Calculated properties

Calculations on Na<sub>2</sub>ZrS<sub>3</sub> (sodium zirconium sulfide) in C2/m with HSE06 yield an ESW width vs Na of 1.62 V. With r²SCANh, we obtain for Na<sub>2</sub>HfS<sub>3</sub> (sodium hafnium sulfide) in C2/m an ESW width vs Na of 2.10 V.